Formula; Case; Theory; Remark; Result
bare Pnma-NiSi(010) (shortest cell edge along b); Ge atom (bonded to 4 Cl, and to Si of the surface) of intact adsorbed GeCl4, coverage 0.89 per nm²; RPBE ΔSCF on r2SCAN+rVV10 geometries; "not checked against measurements; the thin slab distorts; the surface is metastable, as it has a lower form; partly dissociated, with a bond stretched by over 18%; a 3p hole stands in for the 3d one; at best metastable, as a reacted form is lower"; core-level Ge 3d5/2 binding-energy shift (relative to Ge bonded to 4 Cl in gaseous GeCl4, after adding the adsorbate-free surface's work function) -4.24 eV
bare β-Ga2O3(010); "Ge atom (in GeH3; bonded to 3 H, and to O of the surface) of reacted GeH4 (split into GeH3 (on O) and H (on Ga)), coverage 0.73 per nm²"; r2SCAN ΔSCF on r2SCAN+rVV10 geometries; "not checked against measurements; the surface is metastable, as it has a lower form; a 3p hole stands in for the 3d one; other products may be lower"; "core-level Ge 3d5/2 binding-energy shift (relative to Ge bonded to 4 H in gaseous GeH4) 0.14 eV; initial-state part of the Ge 3d5/2 shift (relative to Ge bonded to 4 H in gaseous GeH4) 1.60 eV; final-state (screening) part of the Ge 3d5/2 shift (relative to Ge bonded to 4 H in gaseous GeH4) -1.46 eV"